Simulation summary

* 2H-MoS2 (P63/mmc), interstitial Pt: DFT-HSE06 shortest Pt–S separation, defect charge 0 2.18 Å